Computed values

r2SCAN on r2SCAN+rVV10 geometries run on (2×2)-O_fcc/Ir(111) at θ_O = 0.25, surface Ir atom (bonded to O and 9 Ir, and to O of the adsorbate; 1.2 Å below the adsorbate-free surface's top heavy atom; one of 3 alike) beside reacted N2O (split into N2 (on Ir) and O (on Ir)), adsorbed at an areal density of 0.98/nm² (remark: other products may be lower) finished: Bader atomic charge q(Ir) in the electronic ground state = 0.44 e, Bader charge of Ir with the core hole (hole charge included) = 0.26 e, spread of the Ir 4f7/2 initial-state shifts across like atoms (highest minus lowest) = 0.07 eV